[rev-vdW-DF2] Cl in a subsurface interstitial site below the Si-terminated (10-11) face of MoSi2 in its hexagonal form, 1.4 Cl atoms/nm², most stable site 2.15 to 4.3 Å deep (remark: metastable, as a structure with a displaced host atom lies over 1 eV lower): lowest of the three vibrational frequencies of Cl (host atoms fixed) = 254 1/cm, median of the three chlorine vibration frequencies in the rigid-lattice approximation = 363 1/cm, vibrational wavenumber of Cl in the frozen host (highest of its three modes) = 467 1/cm
[r²SCAN] an extra Cl atom in amorphous Ru80P20, in one cell, at the most stable site, with nearby atoms Ru 2.30, Ru 2.30, Ru 2.37, Ru 2.37, Ru 2.59, Ru 2.93 Å away (remark: a learned potential made the glass): lowest of the three Cl vibrational frequencies with host atoms fixed = 286 1/cm, Cl local vibrational mode (LVM) frequency (middle of three, fixed host) = 295 1/cm, vibrational frequency ν_max of Cl (highest of 3 modes, fixed host) = 311 1/cm
[rev-vdW-DF2] subsurface chlorine occupying an interstitial position in Si-terminated NbSi2(10-12), 1.0 Cl atoms/nm², most stable site up to 2.15 Å deep (remark: a host atom moved far off its site; metastable, as a structure with a displaced host atom lies over 1 eV lower): lowest of the three vibrational frequencies of Cl (host atoms fixed) = 189 1/cm, median of the three chlorine vibration frequencies in the rigid-lattice approximation = 246 1/cm, vibrational wavenumber of Cl in the frozen host (highest of its three modes) = 394 1/cm